1. surface-hydroxylated (0001) α-Al2O3 (areal density of bridging OH = 15.3 nm⁻²), surface O atom (bonded to 2 Al, and to Ru of the adsorbate; accepting an H bond from O; 0.1 Å below the adsorbate-free surface's top heavy atom) beside the adsorbed product of the step O-H* + Ru(EtCp)2 → O-Ru(EtCp)* + EtCpH, adsorbed at a surface density of 0.73 × 10¹⁴ per cm²: r2SCAN+rVV10 (remark: the product may have lower forms) shortest bond length O-Al 1.77 Å, longest bond length O-Al 1.84 Å, bond length O-Ru (to the adsorbate) 2.06 Å, hydrogen-bond length from H to its acceptor (accepted from O) 2.14 Å